First-principles data

Q: What does r2SCAN+rVV10 give for Ag-substituted m-phase Hf0.5Zr0.5O2 (P21/c) with an Ag cation fraction of 6.25% and a compensating O-vacancy fraction of 4.69% (stress-free, Hf15Zr15Ag2O61 SQS supercell, one configuration)?
A: The mean Born effective charge of Ag is 1.22 e, the mean Born effective charge of Hf is 5.13 e, the mean Born effective charge of Zr is 5.22 e and the mean Born effective charge of O is -2.59 e.

Q: What does DFT-r2SCAN give for C at the Ga site near the GaN(0001) interface with Al2O3 on top (in the GaN, 5.9 Å away from interface 1 with Al2O3, gallium face (0001)) (remark: one site in one model; one charge is only metastable; the same calculation in HSE06 missed its lab check)?
A: The transition level above valence band of GaN (+2/+1) is -0.24 eV, the transition level above valence band of GaN (+1/0) is 2.56 eV and the transition level above valence band of GaN (0/-1) is 2.99 eV.

Q: What does LAK on r2SCAN geometries give for Zn2SnO4 (P4122) with 3.12% of the Zn atoms replaced by Ce (7.7×10²⁰ cm⁻³) (neutral dopant in a periodic supercell, site coordinated by 4 O, undoped r2SCAN lattice parameters, without SOC) (remark: not checked against measurements; the relaxation didn't fully converge)?
A: The Fermi level above the conduction band edge (undoped host with as many electrons in jellium) is 0.947 eV.

Q: What does DFT-r2SCAN give for an O vacancy with added 2 F near the interface of amorphous HfO2 on amorphous SiO2 (model 2) (distance from interface 1 into the amorphous HfO2: 0.3 Å) (remark: one site in one model; a lower structure may be missing; not checked against measurements)?
A: The binding energy (positive if bound) relative to 2 free F atoms (Fermi level at the VBM of amorphous HfO2) is 6.18 eV and the binding energy (positive if bound) relative to 2 free F atoms (Fermi level at mid-gap of amorphous HfO2) is 10.63 eV.

Task: estimate the finite-field PBEsol result for those unreacted O-H bonds that were held in place (4 per cell) around the step Mg-O-H* + Hf(NMe2)4 → Mg-O-Hf(NMe2)3* + HNMe2 (earlier: MgCp2 binds at O-H and loses Cp as CpH, then H2O replaces the grafted group's Cp with OH, releasing CpH) on α-cristobalite SiO2(101) with 4.9 single silanols per nm² (1.6 nm² cell) (remark: not checked against measurements; other bonds also changed, which the equation doesn't show; each bond is taken as a local mode).
Answer: summed infrared intensity of their stretches (before the step, field normal to the surface) 22 km/mol

Q: What does r2SCAN molecular dynamics give for one impact of a neutral 25 eV Xe atom on single-layer MoS2 (normal incidence, aimed 0.1 Å from the highest Mo atom, path passing 1.77 Å from one top S and 1.80 Å from another, slab at 0 K, depth below the host's highest atom (negative above)) (remark: one trajectory, not a mean)?
A: The kinetic energy of the slab (at 1.3 fs) is 0.00 eV, the kinetic energy of the slab (at 11.6 fs) is 0.00 eV, the kinetic energy of the slab (at 22.4 fs) is 0.01 eV, the kinetic energy of the slab (at 33.5 fs) is 0.24 eV, the kinetic energy of the slab (at 46.4 fs) is 1.94 eV and the kinetic energy of the slab (at 69.2 fs) is 5.55 eV.

Task: estimate the r2SCAN-D4//ωB97X-D3(BJ) result for the gas-phase dissociative ionization e⁻ + SbMe2Ph → SbMePh⁺ + CH3 + 2 e⁻ (remark: not checked against measurements).
Answer: thermochemical threshold energy at 0 K 9.30 eV

Task: estimate the detailed balance with unit sticking on optB88-vdW//rev-vdW-DF2 result for Al(CH3)ClI/D0_23-ZrAl3(110) (Al-terminated) (remark: the same calculation in rev-vdW-DF2 missed its lab check on binding energies; some starts fell apart, so it may be short-lived).
Answer: log10 of the desorption rate constant in s⁻¹ (200 °C) -3.1, log10 of the desorption rate constant in s⁻¹ (300 °C) 0.5 and log10 of the desorption rate constant in s⁻¹ (400 °C) 2.9

Q: What does DFT-r2SCAN give for an O atom (bonded to 2 Ga and 2 Zn at 1.89 to 2.07 Å) in amorphous Ga-Zn oxide (Ga:Zn = 1:1) (defect-free, quenched sample 3) (remark: such values missed their lab check; a learned potential made the glass)?
A: The quadrupole coupling C_Q of ¹⁷O is 2.08 MHz and the field-gradient asymmetry η is 0.56.

Task: estimate the rev-vdW-DF2 result for the reaction H2* → 2 H* on Si-terminated Mo3Si(110) precovered with 8.9 Cl per nm² (1.35 nm² cell) (remark: this method missed its lab check on clean surfaces' barriers; the saddle has no imaginary mode on a rigid slab; the saddle is mainly another motion than the bond's breaking; it binds differently on the clean surface).
Answer: energy of the transition state less that on the clean surface, both relative to the gas 0.60 eV

Q: What does PBEsol at r2SCAN's lattice give for an interstitial H atom complexed with a substitutional Zr impurity at the La site (H_i–Zr_La) in hexagonal La2O3 (net charge 0, C1 with pseudo-Cs symmetry) (remark: the structure may be metastable in r2SCAN)?
A: The mean distance from H to 2 La neighbours (for the defect's H, 70-site cell, one k-point) is 2.494 Å.

Task: estimate the ωB97M-V//r2SCAN+rVV10 result for the reaction Al* + 3 F* + 2 HBr(g) → Al vacancy + AlFBr2(g) + 2 HF(g) at a top Al atom (originally bonded to 6 F) on (01-12) surface of α-AlF3 at its hexacoordinate site (surface area of 1.92 nm² per cell) (remark: r2SCAN+rVV10 missed its lab check on which materials etch).
Answer: overall reaction energy per atom removed 5.96 eV